First-principles data

* monoclinic Ca2NpMoO6 [P2_1/c, monoclinic]: r2SCAN+U electron effective mass at 18° from the normal to the bc plane 11 m_e, electron m* (∥ b) 12 m_e, effective electron mass at 18° to the c direction 13 m_e
* C13H14N2O5S [P-1]: r2SCAN+rVV10 electron effective mass along a direction 14° from [101] 6.7 m_e, effective electron mass along a direction 8° from [010] 42 m_e
* monoclinic LaNb3O9 [C2/m, monoclinic]: DFT (r2SCAN) electron m* (∥ b) 0.40 m_e, a-axis electron effective mass 0.42 m_e, m_e* (⊥ ab) 7.2 m_e
* monoclinic Li2TiOS2 [P2_1/c, monoclinic]: DFT (r2SCAN) m_e* (12° from c*) 2.1 m_e, effective electron mass at 12° to the a direction 3.0 m_e, electron m* (∥ b) 12 m_e
* monoclinic Zn2VO4 [C2/m, monoclinic]: r2SCAN+U m_e* (8° from c*) 2.2 m_e, electron m* (∥ b) 3.4 m_e, effective electron mass at 8° to the a direction 14 m_e
* rhombohedral Ba3In4O9 [R32, rhombohedral]: DFT (r2SCAN) electron effective mass in the ab plane 0.30 m_e, electron effective mass m_e* along the c direction 0.26 m_e
* monoclinic KBe2B3O7 [C2/c, monoclinic]: DFT (r2SCAN) m_e* (8° from c*) 0.43 m_e, effective electron mass at 8° to the a direction 0.67 m_e, electron m* (∥ b) 0.70 m_e
* Na4Pm3PuS8 [R-3m]: DFT (r2SCAN) electron effective mass in the ab plane 5.5 m_e
* Cs4ZnO3 [P21/c]: r2SCAN+rVV10 effective electron mass m*_e (∥ [10−1]) 0.37 m_e, effective electron mass m*_e (∥ [101]) 0.43 m_e, electron m* (∥ b) 0.44 m_e
* triclinic C14H22Cl4N4 [P-1, triclinic]: r2SCAN+rVV10 electron effective mass along a direction 25° from [1−11] 2.6 m_e, electron effective mass along a direction 15° from [11−1] 4.9 m_e, electron effective mass along a direction 5° from [1−1−1] 12 m_e
* orthorhombic MgRh2O4 [Pnma, orthorhombic]: DFT (r2SCAN) a-axis electron effective mass 1.0 m_e, electron m* (∥ b) 1.5 m_e, electron effective mass m_e* along the c direction 2.3 m_e
* monoclinic KBaNbSe4 [P2_1/m, monoclinic]: r2SCAN+rVV10 electron m* (∥ b) 0.67 m_e, effective electron mass at 19° to the c direction 1.6 m_e, electron effective mass at 19° from the normal to the bc plane 3.4 m_e
* tetragonal Tl2InBr5 [I4mm, tetragonal]: r2SCAN+rVV10 electron effective mass in the ab plane 0.49 m_e, electron effective mass m_e* along the c direction 0.70 m_e
* tetragonal RaCe2MnS5 [I4/mcm, tetragonal]: DFT (r2SCAN) electron effective mass in the ab plane 1.0 m_e, electron effective mass m_e* along the c direction 2.2 m_e
* C7H12Cl2O [P-1]: r2SCAN+rVV10 effective electron mass at 12° to the a direction 3.9 m_e, effective electron mass along a direction 3° from [010] 5.8 m_e, m_e* (8° from c*) 18 m_e
* triclinic LiTc2Br8 [P1, triclinic]: r2SCAN+rVV10 electron effective mass at 7° from the normal to the bc plane 2.9 m_e, effective electron mass along a direction 6° from [010] 4.3 m_e